Calculated properties

crystal & space group & method & hole polaron coupling constant (Froehlich alpha) & binding energy E$_{pol}$ of a hole polaron [meV] & polaron-renormalised hole mass [mₑ] & effective longitudinal optical phonon frequency [meV] \\
\hline
MgSb$_2$Te$_4$ & R-3m & r2SCAN+rVV10 and r2SCAN & 0.596 & 11 & 0.41 & 18 \\